First-principles data

According to r²SCAN on r²SCAN+rVV10 geometries, one triplet O2 molecule in amorphous SiO2 structure of typical density obtained via bond-switching moves (one supercell's bottleneck, ring window of 9 Si + 9 O atoms, centered 1.98 Å from the nearest atom of the guest-free host, minimum contact distance d(O–O) = 2.49 Å) (remark: the same calculation in r2SCAN+rVV10 missed its lab check on average over such films; the glass is a bond-switching model; the search can miss sites where the gas takes an electron or reacts) has a bottleneck energy of the easiest permeation path through the glass, relative to the permeant in vacuum of 0.94 eV and a diffusion barrier (highest point on the lowest-barrier path through the glass, relative to the lowest-energy site) of 1.03 eV.